hexagonal Al3Hf2C4 (P63/mmc, #194) by r2SCAN → mass density 7.65 g/cm^3, energy above the lowest-energy combination of other phases 0 meV/atom, cohesive energy (E_coh) 6.61 eV/atom, D(E_F) 0.09 per eV per atom
Tb4Ti3O12 (P-1) by r2SCAN → mass density 7.50 g/cm^3, energy above the lowest-energy combination of other phases 45 meV/atom
orthorhombic Zn3Ir3TiHf2 (Cmcm, #63) by r2SCAN → mass density 13.39 g/cm^3, energy above the lowest-energy combination of other phases 16 meV/atom, cohesive energy (E_coh) 5.57 eV/atom, D(E_F) 0.35 per eV per atom
ScTe3 (Cmcm) by vdW-DF3-opt2 → mass density 6.39 g/cm^3, energy above the lowest-energy combination of other phases 53 meV/atom, D(E_F) 0.31 per eV per atom
LaBi6Se2 (P-3m1) by r²SCAN+rVV10 → mass density 8.48 g/cm^3, energy above the lowest-energy combination of other phases 69 meV/atom, cohesive energy (E_coh) 3.39 eV/atom, D(E_F) 0.31 per eV per atom
orthorhombic Pt2Pd4B (Fddd, #70) by r2SCAN → mass density 13.86 g/cm^3, energy above the lowest-energy combination of other phases 2 meV/atom, cohesive energy (E_coh) 5.02 eV/atom, D(E_F) 0.76 per eV per atom
La2SnO (P4/nmm) by r²SCAN+rVV10 → mass density 6.51 g/cm^3, energy above the lowest-energy combination of other phases -10 meV/atom, cohesive energy (E_coh) 5.81 eV/atom, D(E_F) 0.27 per eV per atom
orthorhombic VPtO4 (Cmmm, #65) by r²SCAN+U → mass density 8.29 g/cm^3, energy above the lowest-energy combination of other phases 6 meV/atom
orthorhombic InBiTe (Pnma, #62) by rev-vdW-DF2 → mass density 7.19 g/cm^3, energy above the lowest-energy combination of other phases 23 meV/atom
bcc Bi by r²SCAN+rVV10 → mass density 11.32 g/cm^3, energy above the lowest-energy combination of other phases 189 meV/atom, cohesive energy (E_coh) 2.34 eV/atom, D(E_F) 0.62 per eV per atom; vs experiment: Bi (R-3m): cohesive energy 2.16 eV per atom; Bi (rhombohedral, R-3m): density 9.78 g/cm³ (293 K)
orthorhombic Mg2AgLuS4 (Cmmm, #65) by r²SCAN+rVV10 → mass density 4.99 g/cm^3, energy above the lowest-energy combination of other phases 51 meV/atom, cohesive energy (E_coh) 4.52 eV/atom
Ca2ScTaO6 (P21/m) by r2SCAN → mass density 5.46 g/cm^3, energy above the lowest-energy combination of other phases 23 meV/atom, cohesive energy (E_coh) 6.80 eV/atom
C54 TiGe2 by r2SCAN → mass density 6.76 g/cm^3, energy above the lowest-energy combination of other phases 48 meV/atom, cohesive energy (E_coh) 4.54 eV/atom, D(E_F) 0.33 per eV per atom; vs experiment: density 6.69 g/cm³ (TiSi2 type, X-ray)
orthorhombic Os2Pa (C2221, #20), NM calculation by r2SCAN → mass density 18.95 g/cm^3, cohesive energy (E_coh) 7.85 eV/atom, D(E_F) 1.16 per eV per atom
tetragonal YGdO2Te (I4mm, #107) by r2SCAN → mass density 6.91 g/cm^3, energy above the lowest-energy combination of other phases 1 meV/atom, cohesive energy (E_coh) 6.44 eV/atom
Na4GaAlTa2O10 (Cc) by r2SCAN → mass density 5.32 g/cm^3, energy above the lowest-energy combination of other phases 53 meV/atom, cohesive energy (E_coh) 5.70 eV/atom
CdZnAl4O8 (F-43m) by r2SCAN → mass density 4.92 g/cm^3, energy above the lowest-energy combination of other phases 31 meV/atom, cohesive energy (E_coh) 5.60 eV/atom
CsReO4 (Pnma) by r2SCAN → mass density 5.15 g/cm^3, energy above the lowest-energy combination of other phases -202 meV/atom, cohesive energy (E_coh) 5.32 eV/atom; vs experiment: density 4.99 g/cm³ (orthorhombic H0_4)
BaCu2O4 (Pnma) by r²SCAN+U → mass density 4.97 g/cm^3, energy above the lowest-energy combination of other phases 32 meV/atom
cubic NiSrH3 (Pm-3m, #221) by r2SCAN → mass density 5.07 g/cm^3, energy above the lowest-energy combination of other phases 27 meV/atom, cohesive energy (E_coh) 3.14 eV/atom, D(E_F) 0.18 per eV per atom
triclinic Y2CuS2O14Te2 (P-1, #2) by r²SCAN+U → mass density 4.64 g/cm^3, energy above the lowest-energy combination of other phases -15 meV/atom
orthorhombic Sn2SrS3 (Imm2, #44) by r²SCAN+rVV10 → mass density 4.53 g/cm^3, energy above the lowest-energy combination of other phases 71 meV/atom, cohesive energy (E_coh) 4.13 eV/atom
monoclinic MgSnP2O8 (C2/m, #12) by r2SCAN → mass density 4.05 g/cm^3, energy above the lowest-energy combination of other phases 11 meV/atom, cohesive energy (E_coh) 5.30 eV/atom
hexagonal ZnCd3S4 (P63mc, #186) by r²SCAN+rVV10 → mass density 4.69 g/cm^3, energy above the lowest-energy combination of other phases 7 meV/atom, cohesive energy (E_coh) 3.07 eV/atom
rhombohedral La2SrSi2O8 (R-3m, #166) by r²SCAN+rVV10 → mass density 5.52 g/cm^3, energy above the lowest-energy combination of other phases 41 meV/atom, cohesive energy (E_coh) 6.79 eV/atom
Pd6ThO8 (Fm-3m) by SCAN → mass density 7.28 g/cm^3
rhombohedral In2BaTe2 (R-3m, #166) by rev-vdW-DF2 → mass density 5.63 g/cm^3, energy above the lowest-energy combination of other phases 25 meV/atom
cubic Bi4Ni2Mn5 (F-43m, #216) by r2SCAN → mass density 9.12 g/cm^3, energy above the lowest-energy combination of other phases 54 meV/atom, cohesive energy (E_coh) 3.22 eV/atom, D(E_F) 0.30 per eV per atom
monoclinic Be2AcSmO5 (C2, #5) by r2SCAN → mass density 7.70 g/cm^3, energy above the lowest-energy combination of other phases 44 meV/atom
wurtzite GeC (P63mc, #186) by r2SCAN → mass density 5.90 g/cm^3, energy above the lowest-energy combination of other phases 373 meV/atom, cohesive energy (E_coh) 5.37 eV/atom
cubic Sn7GaCu8Mg8 (F-43m, #216) by r2SCAN → mass density 5.72 g/cm^3, energy above the lowest-energy combination of other phases 23 meV/atom, cohesive energy (E_coh) 3.11 eV/atom, D(E_F) 0.33 per eV per atom
Sr3PbO (P63/mmc) by r2SCAN → mass density 5.69 g/cm^3, energy above the lowest-energy combination of other phases 29 meV/atom, cohesive energy (E_coh) 3.84 eV/atom